Simulation summary

With DFT (PBEsol), we obtain for monoclinic Fe₂Au₆Li [C2/m, No. 12] a mean distance from the Li site to its 12 nearest neighbours of 2.770 Å.